Simulation summary

- WMoS2Se2 (P-6m2), neutral interstitial oxygen (O_{i}), relative to the pure elements, supercell of 24 atoms: SCAN (remark: doubtful: it includes the strain energy of another functional's geometry) energy of formation 0.93 eV
- PtNiSi (I-4m2), neutral nickel-on-silicon antisite defect (Ni_{Si}), relative to the pure elements, supercell of 24 atoms: DFT (PBE) energy of formation 2.33 eV
- ordered CoGe0.25Si0.75 (R3), neutral interstitial hydrogen (H_{i}), relative to the pure elements, supercell of 32 atoms: DFT (PBE) (remark: doubtful: it includes the strain energy of another functional's geometry) energy of formation 0.77 eV
- Li3GaAl2O6 (C2/m), neutral lithium monovacancy (V_{Li}) (site 1 of 2), relative to the pure elements, supercell of 36 atoms: PBE+D3 (remark: doubtful: it includes the strain energy of another functional's geometry) energy of formation 5.34 eV
- In2GaAl3As6 (C2/m), neutral indium monovacancy (V_{In}), relative to the pure elements, supercell of 36 atoms: PET-OMat-S (machine-learned potential) energy of formation 0.86 eV
- 2H-silicon carbide (P63mc), neutral silicon monovacancy (V_{Si}), 36-atom simulation cell, C-rich chemical potentials: SCAN (remark: doubtful: it includes the strain energy of another functional's geometry) energy of formation 7.04 eV
- ordered Sn1.5Ge1.5N4 (R-3m), neutral germanium-on-tin antisite defect (Ge_{Sn}), relative to the pure elements, supercell of 28 atoms: revPBE (remark: doubtful: it includes the strain energy of another functional's geometry) energy of formation -1.05 eV
- Tl3AsSe2S (Cm), neutral arsenic monovacancy (V_{As}), relative to the pure elements, supercell of 28 atoms: PET-OMat-S (machine-learned potential) energy of formation 1.37 eV
- MgHgSeTe (R3m), neutral interstitial fluorine (F_{i}), relative to the pure elements, supercell of 28 atoms: PBEsol+D3 (remark: doubtful: it includes the strain energy of another functional's geometry) energy of formation -3.71 eV
- Al2PAs (Pm), neutral P vacancy (site 1 of 3), 24-atom cell, from the pure elements: rSCAN (remark: doubtful: it includes the strain energy of another functional's geometry) energy of formation 4.59 eV
- ordered Mg0.5Zn0.5Te (P3m1), neutral magnesium monovacancy (V_{Mg}), relative to the pure elements, supercell of 36 atoms: DFT (PBEsol) energy of formation 3.38 eV
- CaFe2PAs (I4mm), neutral arsenic monovacancy (V_{As}), relative to the pure elements, supercell of 25 atoms: SevenNet-0 (machine-learned potential) energy of formation 2.52 eV